* anatase HfO2 (I41/amd), (100) surface, 4.0 Å film: DFT-r2SCAN surface formation energy 1.1 J m⁻²
* Na2Ga2Si3GeO12 (P1): MACE-MPA-0 (machine-learned potential) cell volume per atom 11 Å³ per atom
* Mg2CdZnS4 (R3m): SCAN calculated largest gap near EF 2.432 eV, calculated occupied-unoccupied gap 2.432 eV
* beta-GaS (P6_3/mmc), 2D form, number of layers: 3: PBE+D3(BJ) cleavage energy Ecl 0.3 J m⁻²
* Al7P2As2Sb3 (Cm), Se substituting for As (site 1 of 2), 1 in 6: PET-OMat-S (machine-learned potential) energy of substitution 0.1 eV
* RhAsI, 2D form: DFT-PBEsol lattice parameter along the a axis 3.776 Å, average nearest-neighbor distance ⟨dNN⟩ 2.538 Å, separation of the outermost nuclei along the surface normal 2.779 Å, mean separation ⟨d⟩ between rhodium and its 3 closest neighbors 2.407 Å
* Au3Ag(010) surface (C2/m), 7.2-Å-thick slab: DFT-PBEsol average nearest-neighbor distance ⟨dNN⟩ 2.791 Å, separation of the film's two opposite outermost atomic planes 5.644 Å, minimum nearest-neighbour distance 2.773 Å
* ZB InP: B3PW91 calculated band gap 1.5 eV [experimental value: band gap 1.35 eV (sphalerite, at Γ)]